First-principles data

(010) Nb2Te3 surface (C2/m), 5.5 Å film | r²SCAN (remark: doubtful: it includes the strain energy of another functional's geometry) | surface energy 0.74 J/m²